DFT results

Cu2CdGeTeSe3 (space group Cm) / r2SCAN with independent particles and HSE06's gap, at long wavelengths / long-wavelength birefringence in the independent-particle approximation: 0.194 / n(0) (IPA): 3.22
V6O13 (space group Cm) / r2SCAN+U / elastic shear modulus: 72 GPa / modulus of elasticity: 190 GPa